Computed values

We ran PBEsol on MnTaB4 (P6_3mc, hexagonal) (FM) and found that its unit cell dimension a is 2.994 Å, its c lattice constant is 13.39 Å, its ρ is 8.917 g cm⁻³ and its nearest-neighbor distance averaged over all atoms is 1.907 Å.

When Al2LuLaO6 (I-42m, tetragonal) ((001) biaxial strain, ε = -0.75%) is calculated with PET-OMat-S (machine-learned potential), the energy difference ΔE with respect to the unstrained lattice is 1.163 meV/atom and the mean in-plane stress (negative in compression) is -2.382 GPa.